First-principles data

Task: estimate the r2SCAN+rVV10 result for LiBeSnF5 (C2/m).
Answer: ΔEQ(¹¹⁹Sn) 3.72 mm/s

Task: estimate the r2SCAN+rVV10 result for monoclinic SnCs2H2F4 (No. 12).
Answer: ΔEQ(¹¹⁹Sn) 4.72 mm/s

Q: What does r2SCAN+rVV10 give for tetragonal CsSn2Br5 (cesium tin bromide) (No. 140)?
A: The ΔEQ(¹¹⁹Sn) is 1.18 mm/s.

Q: What does r2SCAN+rVV10 give for hexagonal CaEuSnCl6 (calcium europium tin chloride) (No. 174)?
A: The ΔEQ(¹¹⁹Sn) is 0.23 mm/s.

Q: What does r2SCAN+rVV10 give for EuSn3I8 (R-3m)?
A: The ΔEQ(¹¹⁹Sn) is 0.08 mm/s.